DFT results

Crystal; Space group; Case; Functional; Remark; Result
ordered In1.5Al0.5O3; R3; neutral Al on the In site (site 1 of 3), 40-site supercell, all Δμ = 0 relative to the elemental phases; GGA-PBEsol; doubtful: it includes the strain energy of another functional's geometry; formation energy -2.85 eV
ordered GaAs0.75P0.25; P-43m; -; SCAN; -; energy of mixing ΔE_mix (reference states: GaP and GaAs, both in space group F-43m) 6.061 meV atom⁻¹
vanadium niobium oxide (VNbO4); Pmma; -; GGA-PBEsol; -; "unit-cell edge length a 3.894 Å; unit-cell parameter b 6.131 Å; cell parameter along the c axis 8.835 Å; crystal density 3.272 g/cc; mean NN distance 1.858 Å; shortest interatomic distance 1.820 Å"
tantalum telluride (Ta2Te); P4/nmm; two-dimensional crystal, 2-layer stack; rev-vdW-DF2; -; average DOS within approximately ±0.2 eV of the Fermi level 0.727 states/eV per atom